First-principles data

Crystal  Symmetry  Theory  Remark  top zone-centre optical mode [cm⁻¹]
PbTiS3  Pnma  r2SCAN  without LO-TO splitting  369